First-principles data

Si diffusion along the Σ19 (331)[1-10] symmetric tilt grain boundary in fcc Al by RPBE (remark: the same calculation in r2SCAN missed its lab check) -> segregation energy relative to the most stable site in bulk Al (negative = favourable) -0.25 eV